Simulation summary

DFT-PBE run on ZnSiN2 [P3m1] finished: CBM effective mass = 0.22 m_0
GLLB-SC run on PtZrTiS6, two-dimensional structure, biaxially strained in plane by +1.5% finished: calculated band gap = 1.83 eV